First-principles data

orthorhombic BiNbN2Cl2 (Cmmm) / GGA-PBE / theoretical density: 5.764 g/cc / avg. NN distance r_NN: 2.260 Å / a-axis length: 7.203 Å / b-axis lattice constant: 10.02 Å / lattice constant c: 3.201 Å / average nearest-neighbor distance at the 4-coordinate Nb site: 2.055 Å